First-principles data

Crystal, Symmetry, Case, Method, Remark, Result
β-Si3N4(0001) with a NH2 coverage of 6.0 nm⁻² and a NH coverage of 6.0 nm⁻², -, "etch step (*N)SiF3 + HF(g) → *NH + SiF4(g) (HF breaking the last Si-N back bond; once the site has reacted with 2 HF; the site also has a dative bond), 1.50 nm² cell", RPBE//r²SCAN+rVV10, not checked against measurements; other bonds change too; the reference surface relaxed to a lower form, binding energy of the reactant on the surface before reaction (negative if bound) -0.57 eV; ΔE (separated reactants → separated products) -1.25 eV
"hydroxylated monoclinic HfO2(-111), with 2.3 terminal OH and 2.3 bridging OH per nm²", -, "band of the bend of CH bonded to two C and Hf (mixed with the C-C stretch of CH bonded to two C and Hf; the highest in wavenumber of 6 such; 4 modes per cell) at the reacting site after the step O-H* + HfCp2Cl2 → O-Hf(C5H5)2Cl* + HCl, 1.3 nm² cell", r²SCAN+rVV10, the product may have lower forms, contrib. of named motion to band 59 %
ordered Hf0.5Zr0.5O2, "Pc, no. 7", "substitutional Pt impurity at the Hf site, polar orthorhombic phase, Hf and Zr in alternate (001) planes, charge -1, spin 1/2, about C1 symmetry, nucleus: O with 2 Zr at 1.99 to 2.09 Å and 1 Pt at 2.20 Å, 2.2 Å from the atom with the most spin", HSE06, -, ¹⁷O HFC principal value Aii (lowest in magnitude) -63.4 MHz; ¹⁷O principal hyperfine coupling constant (middle by magnitude) -64.2 MHz; largest-magnitude principal value of the ¹⁷O hyperfine tensor -161 MHz; core correction A1c to the ¹⁷O Fermi-contact hyperfine coupling 27.0 MHz
Rh, Fm-3m, "randomly placed I atoms on Rh sites, 5.8 per 100 lattice sites", PBEsol, -, Fermi-level DOS per atom 1.3 states/(eV atom)
Zn substituting for Hf near the a-HfO2/a-InGa3Zn2O8 interface, -, "1.0 Å into the amorphous HfO2 from interface 1, at a site bonded to 5 O", HISS, one site in one model; a metastable level in HSE06; involves a charge at which the stack's own anions bond to each other; the same calculation in HSE06 missed its lab check, 0/-1 trap level above the valence band edge of amorphous InGa3Zn2O8 3.21 eV
wurtzite AlN, "P63mc, no. 186", "substitutional Pd impurity at the Al site, charge -3", r²SCAN, -, on-site force constant of Pd along the softest direction 3.2 eV/Å²; intermediate principal value of the onsite force-constant tensor Φii of the palladium atom 5.4 eV/Å²; on-site spring constant k_max of palladium in the direction of greatest stiffness 10.8 eV/Å²
amorphous oxide with a metal composition of In:Ga:Zn = 3:1:1, -, "Ga atom (bonded to 4 O; 3.00 Å from the defect) at interstitial H (charge +1; as a hydroxyl; nearest metals Zn at 2.4 Å, Zn at 2.4 Å, In at 2.7 Å, In at 2.9 Å and Ga at 3.0 Å)", r²SCAN, "not checked against measurements; a learned potential made the glass; without the cell's charged background, about 0.2 eV higher per unit of positive charge; with the core hole its sign may differ", Ga 1s BE shift (initial state only) vs. mean Ga BE of the defect-free film 0.37 eV; defect-induced initial-state shift in the Ga 1s binding energy of the same atom 0.01 eV
Si–N bond cleavage by F⁻ in the silicon nitride cluster model Si(NH2)2(OH)-NHSiH3 in aqueous solution, -, "1 further explicit water, etchant at 1 mol/L, associative path", ωB97M-V/SMD//B3LYP-D4, this method missed its lab check; with so few waters the barrier may be far off; ωB97M-V's Si-N barriers are far below those from measured etch rates, activation free energy at 25 °C (largest rise from the reactants or any earlier minimum) 47.4 kJ/mol; log10 of the Eyring rate constant per bond (s⁻¹) at 25 °C and 1 M etchant 4.5; Eyring log(k2/M⁻¹ s⁻¹) per bond at 25 °C and infinite dilution 4.7
the reaction SiH2I2* → SiHI2* + H* on Si-terminated Mo3Si(110) precovered with 3.7 PF3 per nm², -, 1.35 nm² cell, r²SCAN+rVV10//rev-vdW-DF2, "not checked against measurements; the layer rearranges into a higher form than its reference, and a lower one may exist; an adsorbed state may be short-lived", ΔE_rxn (species adsorbed separately) -0.32 eV
single oxygen vacancy near the interface between (100)-oriented orthorhombic HfO2 and the amorphous SiO2 beneath it, -, "0.7 Å into the orthorhombic HfO2 from interface 1, total charge +2, reaction: H in the O vacancy + H on a nearby anion → the vacancy + H2", r²SCAN, one path at one site in one model; only H's modes are counted; not checked against measurements, "zero-point energy of the transition state minus that of the reactant state, with hydrogen -0.118 eV; ΔE_ZPE‡ (forward, D) -0.083 eV; zero-point energy correction to the reverse barrier for hydrogen -0.065 eV; zero-point vibrational energy correction to the reverse activation barrier, deuterium isotope -0.046 eV; zero-point energy of the products minus that of the reactants, with hydrogen -0.053 eV; ZPE correction to the reaction energy (D) -0.037 eV"
c-In2O3, -, "substitutional Gd impurity at the In site, C2-symmetric In site, neutral, 1e20 defects/cm³", r²SCAN + T-matrix and Boltzmann transport, this method missed its lab check, "lattice thermal conductivity (T = 300 K, boundary mean free path Λb = 20 nm) 3.66 W/(m·K); lattice thermal conductivity (T = 300 K, boundary mean free path Λb = 100 nm) 6.05 W/(m·K); lattice thermal conductivity (T = 300 K, boundary mean free path Λb = 1000 nm) 10.2 W/(m·K)"
diamond-cubic Ge, -, "As–vacancy complex (As_Ge–V_Ge), at the measured lattice, charge -2, spin 1/2, about Cs symmetry, nucleus: Ge with 3 Ge at 2.48 to 2.53 Å, with the most spin, mean of 2 alike", PBEsol on HSE06 geometries, probably depends on the cell's size; sensitive to the k-mesh, Voronoi spin population of the atom 0.113 electrons
clean Sb-terminated Si(001)-(2×1), -, "reaction 2 Sb (top layer) → Sb2(g) + a dimer vacancy (desorption of a group V dimer) at the two atoms of one dimer (bare Sb and bare Sb), 2.36 nm² cell", r²SCAN+rVV10, not checked against measurements; for the first to leave a perfect terrace, "overall reaction energy, products separated 4.97 eV"
ferromagnetic Ni(100) with one Ni atom at a depth of 5.2 Å replaced by Br, -, -, RPBE on rescaled rev-vdW-DF2 geometries, the same calculation in rev-vdW-DF2 missed its lab check on pure metals, "E_sub (Br from HBr(g) − ½ H2(g), Ni to FM bulk Ni) 3.17 eV"
InGaZnO4, "P2/m, no. 10", "Mg–vacancy complex (Mg_Zn–V_In), with its cations ordered, on the In site with 6 O neighbours at a mean 2.19 Å, net spin 2 μB at charge -1 and 1 μB at charge -2", HISS, "the same atoms are lower as another defect; such barriers missed their lab check, and real ones can be far lower", "classical barrier to electron trapping by the defect in charge state -1, from configuration-coordinate curves 0.12 eV; nonradiative electron capture barrier in the Marcus approximation, charge state -1 before capture 0.14 eV; Marcus barrier for valence-band hole capture by the -2 charge state 0.05 eV"
zinc-blende Si0.5Ge0.5, -, "substitutional Nb impurity at the Si site, an ordered alloy, charge 0, spin 1/2, about D2d symmetry, nucleus: Nb with 4 Ge at 2.54 Å, part of the defect and with the most spin", r²SCAN on HSE06 geometries, not checked against measurements, CQ(⁹³Nb) -40.5 MHz
B3 AlSb, -, substitutional I impurity at the Sb site, HSE06, "spin-orbit coupling matters here, and is left out", (+2/0) defect level above the top of the valence band 1.19 eV; (+2/0) defect level below the bottom of the conduction band 0.56 eV
amorphous In-Ga mixed oxide with a molar In-to-Ga ratio of 1:5, -, "In atom (bonded to 6 O at 2.03 to 2.43 Å), defect-free, quenched sample 8", LAK on r²SCAN geometries, "such values missed their lab check, which had only other elements; a learned potential made the glass", nuclear quadrupole interaction constant C_Q(¹¹⁵In) -306 MHz
clean Mo(110) + 10.7 Br/nm², -, "recoil ejection of Br from the surface, kick along the outward normal to the Br atom, which has 1 Br-Mo bond to the surface and is outermost, 0.84 nm² cell at 0 K", r²SCAN molecular dynamics, this method missed its lab check on differences between elements' cohesive energies; the fragment may still share charge with the slab where its flight was stopped, minimum recoil energy for ejection 2.40 eV; recoil threshold energy normalised by the frozen-atom removal energy 0.96
"freestanding (111)-oriented ZrO2 thin film 6 cation layers thick, cut from the ferroelectric orthorhombic Pca2_1 phase", -, "polar axis c, with 1 × (OH⁻ added on the positive face and H⁺ added on the negative face), doped with 1 Ge for Zr per 46 Å² cell, dopants in the outermost cation layer at the polarization's negative face", r²SCAN+rVV10, not checked against measurements; includes a lasting rearrangement of the host, mean Ge ECoN 4.8; average Ge–ligand distance in the first coordination shell 1.847 Å; mean Ge Bader charge 2.46 e; average bond vector change in regions remote from the dopants 0.01 Å
adsorbate-free rutile-type GeO2(110), -, "ordered monolayer of the amine C4H11N (R-NH2 → RNH2*, R = butyl), 3.74 molecules per nm², 2 per cell", r²SCAN+rVV10 on rev-vdW-DF2 geometries, not checked against measurements; sensitive to the slab's thickness, "average reaction energy per adsorbate (uncoated surface and gas as reference, negative = favourable) -2.01 eV"
amorphous Ga2O3, -, "O atom (bonded to 3 Ga; 3.57 Å from the defect) at an O vacancy (charge +2; the missing O was bonded to 3 Ga; nearest metals Ga at 1.6 Å, Ga at 2.5 Å, Ga at 2.7 Å, Ga at 3.2 Å and Ga at 3.3 Å)", r²SCAN, "not checked against measurements; a learned potential made the glass; without the cell's charged background, about 0.2 eV higher per unit of positive charge; with the core hole its sign may differ", O 1s BE shift (initial state only) vs. mean O BE of the defect-free film 0.48 eV; defect-induced initial-state shift in the O 1s binding energy of the same atom 0.27 eV
H-covered InN(000-1), -, "reaction Ga(C2H5)3(g) + H* → Ga(C2H5)2* + C2H6(g) (exchange with a surface group; the molecule's C atom bonds to the surface group's H atom, and the rest of the molecule stays on the surface) at a surface N atom, H on three top atoms in four, 1.30 nm² cell", rev-vdW-DF2//r²SCAN+rVV10, not checked against measurements, "pre-reaction adsorption energy, negative when bound -1.64 eV; energy of the separated products relative to the separated reactants -0.84 eV; pre-desorption reaction energy, from separated reactants to adsorbed products -1.10 eV; product desorption energy 0.26 eV"
Q³ α-cristobalite SiO2(101) surface (4.9 SiOH nm⁻²), -, "band of the Si-O stretch of OH bonded to Si (mixed with the bend of OH bonded to Si; motion of the slab's own bonds; 5 modes per cell) at the reacting site before the step O-H* + Ru(EtCp)(dmpd) → O-Ru(EtCp)* + Hdmpd (dmpd = 2,4-dimethylpentadienyl), 1.6 nm² cell", r²SCAN+rVV10, such values missed their lab check in r2SCAN+rVV10, mean harmonic wavenumber weighted by IR intensity 915 cm-1; harmonic wavenumber with deuterium substituted for hydrogen 873 cm-1
single-layer α-In2Se3-structured Ga2SeTe2 with atomic planes Te/Ga/Se/Ga/Te from the bottom up, -, "relaxed from a polar start, fourfold metal below and sixfold above", PBEsol with spin-orbit coupling, not checked against measurements; another form is lower than the polar one, "Γ-point valence band edge referenced to the upper vacuum level -5.101 eV; EC − E_vac (vacuum above, CBM at k = Γ + 0.96(M − Γ)) -4.801 eV"
monoclinic ZrO2, -, "Cl–N complex (Cl_O–N_O), charge +3, spin 1/2, on the O site with 3 Zr at a mean 2.09 Å and the O site with 3 Zr at a mean 2.09 Å, about C1 symmetry, nucleus: Zr with 7 O at 2.07 to 2.29 Å, 3.02 Å from the atom with the most spin", DD-PBE0 on HSE06 geometries, the isotropic part is numerically unsure by about 3 MHz; the isotropic part lacks core polarization, a_iso(⁹¹Zr) -11.3 MHz
Mo at the coincidence interface of Ru(0001) with two sheets of graphene, -, "most stable site, one solute atom per 0.82 nm², matched at 13:16 surface cells, rotated by 13.9°, graphene strained by -1% and -1%", r²SCAN+rVV10, "an idealized interface, with no sites tried inside the graphene", magnetic moment of the Mo solute (Hirshfeld) 0.00 μB
the reaction Al(CH3CH(CH2)CH3)3Cl* + ZrCl3* → Al(CH3CH(CH2)CH3)2Cl* + Zr(CH3CH(CH2)CH3)Cl3* on Al-terminated D023-ZrAl3(110), -, -, harmonic transition-state theory on rev-vdW-DF2, this method missed its lab check on barriers, "log10 of the site-normalized forward rate constant in s⁻¹ at unit coverages, 200 °C 4.9; log10 of the site-normalized forward rate constant in s⁻¹ at unit coverages, 300 °C 6.1; log10 of the site-normalized forward rate constant in s⁻¹ at unit coverages, 400 °C 7.0; log10 of the reverse rate constant in s⁻¹ at 300 °C, per site at unit coverages -1.1"
antipolar orthorhombic (Pbca) HfO2 with Ce on 12.5% of the cation sites, -, "clamped to the polar phase's (001) plane at 0% biaxial strain, in its own lowest orientation, one quasi-random Hf28Ce4O64 cell", r²SCAN, not checked against measurements, pseudocubic short-axis length 5.085 Å; intermediate pseudocubic lattice parameter 5.106 Å; longest pseudocubic lattice parameter 5.289 Å
adsorbate-free Ru (0001) facet, -, "C atom (bonded to 3 H and C; C-C 1.51 Å) of intact adsorbed (3-aminopropyl)triethoxysilane, coverage 0.63 per nm²", PBEsol ΔSCF on r²SCAN+rVV10 geometries, "its lab check passed, but had no case like this; a charge-transfer final state, so the main line may lie higher", "binding energy of the C 1s photoemission line (zero at the Fermi level, calibrated using one measured line) 286.48 eV"
amorphous oxide with a metal composition of In:Ga:Zn = 10:1:1, -, "In atom (bonded to 5 O; to 6 O without the defect; 2.39 Å from the defect) at an O vacancy (charge +2; the missing O was bonded to 2 In and 1 Zn; nearest metals In at 2.4 Å, Zn at 2.5 Å, In at 2.6 Å, In at 3.3 Å and In at 3.6 Å)", LAK on r²SCAN geometries, "such values missed their lab check, which had only other elements; a learned potential made the glass; the structure isn't a minimum in HSE06; includes a lasting rearrangement of the glass", nuclear quadrupole interaction constant C_Q(¹¹⁵In) 185 MHz
Al3Ta, "I4/mmm, no. 139", "N–vacancy complex (N_i–V_Al), vacancy on the 4d Al site, D022 structure", r²SCAN, -, relaxation volume in a 256-site supercell 3.7 Å³; separation between the defect atom and its nearest Al neighbour 1.92 Å; N–vacancy-centre distance 2.24 Å; Bader net charge of the nitrogen atom forming the defect -2.38 e